DFT results

Task: estimate the r2SCAN+rVV10 result for the (10-10) surface of Pr3RhTe4 [P32] (remark: perhaps lowered by a distortion).
Answer: surface energy 0.82 J/m2

Q: What does r2SCAN give for orthorhombic Fe$_3$Al$_2$Si$_4$(043) surface [Cmcm] (without spin polarization)?
A: The surface energy is 2.11 J/m2.

Task: estimate the r2SCAN+rVV10 result for monoclinic SiHSeF(10$\bar{2}$) surface [Pm].
Answer: surface energy 0.12 J/m2

Task: estimate the r2SCAN+rVV10 result for hexagonal Ca$_2$MgTe$_3$(10$\bar{1}$0) surface [P6$_3$/mmc].
Answer: surface energy 0.61 J/m2

Task: estimate the r2SCAN result for hexagonal InHf$_4$N$_3$(10$\bar{1}$0) surface [P6$_3$/mmc].
Answer: surface energy 1.91 J/m2

Q: What does r2SCAN give for trigonal Ni$_3$Zn$_2$Ge$_4$(0001) surface [P$\bar{3}$m1] (without spin polarization)?
A: The surface energy is 0.81 J/m2.

Q: What does r2SCAN give for hexagonal CsK$_3$(10$\bar{1}$0) surface [P6$_3$/mmc]?
A: The surface energy is 0.09 J/m2.

Q: What does r2SCAN give for orthorhombic NbMnCo(011) surface [Imma]?
A: The surface energy is 2.39 J/m2.

Task: estimate the r2SCAN result for triclinic HgIn$_{14}$Ge$_6$S$_{28}$(100) surface [P$\bar{1}$] (remark: perhaps lowered by a distortion).
Answer: surface energy 0.30 J/m2

Task: estimate the PBEsol result for orthorhombic Zr$_4$Ni$_3$Ge(111) surface [Pmm2] (without spin polarization).
Answer: surface energy 1.76 J/m2

Task: estimate the r2SCAN result for monoclinic Mg$_6$TiO$_8$(20$\bar{1}$) surface [C2/m] (remark: may be polar).
Answer: surface energy 2.42 J/m2

Task: estimate the r2SCAN result for orthorhombic Hf$_3$Co$_2$CuInSb$_2$(051) surface [Imm2] (without spin polarization) (remark: may be polar).
Answer: surface energy 1.91 J/m2

Q: What does r2SCAN give for the (110) surface of Zr23O4N28 [C2/m]?
A: The surface energy is 1.18 J/m2.

Q: What does r2SCAN give for tetragonal NiPd$_4$(110) surface [I4/m]?
A: The surface energy is 1.88 J/m2.

Task: estimate the r2SCAN result for the (211) surface of BaBeH4 [Pnma].
Answer: surface energy 0.52 J/m2

Q: What does r2SCAN+rVV10 give for the (100) surface of YAl3Te6 [P2/m]?
A: The surface energy is 0.26 J/m2.

Q: What does r2SCAN give for orthorhombic MnIrB$_2$(111) surface [Amm2]?
A: The surface energy is 1.43 J/m2.

Task: estimate the r2SCAN result for rhombohedral Mn$_9$Pd$_{10}$Ge$_8$(01$\bar{1}$2) surface [R3].
Answer: surface energy 1.19 J/m2

Task: estimate the r2SCAN result for tetragonal CsNbTeO$_6$(112) surface [P4$_1$22].
Answer: surface energy 1.08 J/m2

Q: What does r2SCAN give for orthorhombic Li$_2$ThTe$_3$(010) surface [Fddd]?
A: The surface energy is 0.35 J/m2.

Q: What does r2SCAN give for cubic TaCoPtZn(110) surface [F$\bar{4}$3m]?
A: The surface energy is 2.24 J/m2.

Q: What does r2SCAN+D4 give for the (0001) surface of beta-As2Te3 [R-3m]?
A: The surface energy is 0.15 J/m2.

Q: What does r2SCAN+rVV10 give for tetragonal LaCuBi$_2$(111) surface [P4/nmm]?
A: The surface energy is 0.86 J/m2.

Task: estimate the r2SCAN result for monoclinic Mn$_5$Sc$_3$Ti$_4$O$_{16}$(110) surface [Pm].
Answer: surface energy 1.17 J/m2

Q: What does r2SCAN give for triclinic Na$_2$Mo$_3$Se$_4$(111) surface [P$\bar{1}$]?
A: The surface energy is 0.41 J/m2.

Task: estimate the PBEsol result for the (301) surface of Cu4In3Ga5 [P4/mbm].
Answer: surface energy 0.46 J/m2

Task: estimate the r2SCAN result for the (11-2) surface of Rb2ZnI4 [P21/m].
Answer: surface energy 0.11 J/m2

Q: What does r2SCAN+rVV10 give for tetragonal CaBiO$_2$Cl(001) surface [I4mm] (remark: may be polar)?
A: The surface energy is 0.85 J/m2.

Task: estimate the r2SCAN result for the (100) surface of BiPdO4 [Cmmm].
Answer: surface energy 0.81 J/m2

Task: estimate the r2SCAN result for the (10-11) surface of La2BeGeO6 [R-3].
Answer: surface energy 1.06 J/m2

Q: What does r2SCAN+rVV10 give for monoclinic Rb$_2$Ga$_2$Se$_3$(110) surface [C2/m]?
A: The surface energy is 0.43 J/m2.

Q: What does r2SCAN give for monoclinic BaCuGa(001) surface [C2/m]?
A: The surface energy is 0.50 J/m2.